First-principles data

formula  symmetry  system  theory  remark  result  observed
CdSnI3Br  Cm, #8  2D sheet, 1L  LDA  doubtful  E_vac − E_VBM 6.10 eV  -
ScVSi2  Pmc21  (010) surface, 10.1 Å film  PBEsol  -  vacuum work function 3.59 eV  -
alpha-Li2O  -  (110) face, 4.9 Å thick film  PBE  -  mean nearest-neighbour distance 1.948 angstrom; z_max − z_min of the slab's atomic positions 3.209 angstrom; minimum interatomic distance 1.941 angstrom  -
rutile GeO2  P42/mnm  -  LDA  doubtful: it includes the strain energy of another functional's geometry  enthalpy of formation -2.04 eV atom⁻¹  formation enthalpy = -580.2 kJ/mol, or -2.0045 eV/atom (crII, 298.15 K)
FeNi2  P2/m, #10  (001) face, 18.1 Å thick film  r2SCAN  -  near-Fermi-level density of states (DOS, window half-width ≈ 0.2 eV) 0.799 states/eV per atom; degree of spin polarisation around EF -64.88 %; maximum local spin moment 3.100 μ_B  -
Al2GaP2As  Imm2, #44  (010) face, 11.7 Å thick film  PBE  -  electron affinity 4.23 eV  -
In2AlSb3  I-4m2  (100) surface, 9.2 Å film  LDA  doubtful: it includes the strain energy of another functional's geometry  surface energy γ 0.59 J/m2  -
MgZn3Cd2O6  Cm, #8  -  PBE  -  computed E_gap 0.59 eV  -
Ga2AlAsSb2  P3m1, #156  -  r2SCAN  -  volume 27.1 Å³ per atom  -
In2GaPAs2  P3m1, #156  (11-20) face, 6.3 Å thick film  PBE  -  surface energy γ 0.47 J/m2  -
MgGeO2  Pnma, #62  (001) face, 5.0 Å thick film  LDA  doubtful: it includes the strain energy of another functional's geometry  surface energy γ 0.63 J/m2  -
SnBi  Cmce, #64  (001) face, 13.0 Å thick film  PBE+D3  -  vacuum work function 3.99 eV  -
RuCu4Al10  R-3m, #166  -  PBEsol  -  near-Fermi-level density of states (DOS, window half-width ≈ 0.4 eV) 0.341 states/eV per atom  -
ordered Zr0.5Ti0.5Si  P2_1/m, #11  (100) face, 10.3 Å thick film  PBEsol  -  vacuum work function 3.64 eV  -
Pt5AlP  P4/mmm, #123  neutral aluminum vacancy (V_{Al}), 28-atom supercell, elemental reference states  PBEsol  -  E_form 3.69 eV  -
TaPbSe2  P-6m2  (11-20) surface, 7.0 Å film  PET-OMAD-S (machine-learned potential)  -  surface energy γ 0.89 J/m2  -
Si8C7Ge  Pm  B substituting for C (site 7 of 7), 14.3% B  r2SCAN  doubtful  near-Fermi-level density of states (DOS, window half-width ≈ 0.4 eV) 0.042 states/eV per atom  -
HfSiC2  R3m  -  r2SCAN  -  unit-cell parameter a 3.300 angstrom; c 16.67 angstrom  -
W2MoS6  Cm, #8  2D sheet, 1L  HSE06@PBE  -  computed min. direct gap 2.290 eV  -
ε-TaN  P-62m, #189  (10-10) face, 16.5 Å thick film  PBE  -  vacuum work function 4.38 eV  TaN (phase not stated): work function = 4.3 eV (film, approximate, gate metal)
B4PN3  P-43m, #215  -  PBE  -  mean electronic dielectric constant ε∞ 6.098; n∞ (orientational average) 2.469; birefringence (ne − no) 0.000  -
ordered Ga0.6Al0.4Sb  Cm, #8  neutral gallium vacancy (V_{Ga}) (site 2 of 3), 30 atoms per supercell  PBEsol  doubtful: the moment doesn't fit the electron count, so bands are partly filled on this k-mesh  total spin magnetic moment of the cell 0.899 μ_B; maximum local spin moment 0.070 μ_B  -
CoPtNi  Imm2, #44  (100) face, 4.0 Å thick film  PBE  -  surface energy γ 2.10 J/m2  -
PtNiAl3  Cm  under -0.5% of biaxial strain in the (11-20) plane  PBEsol  -  unit-cell parameter a 7.081 angstrom; b lattice parameter 4.124 angstrom; c 5.015 angstrom  -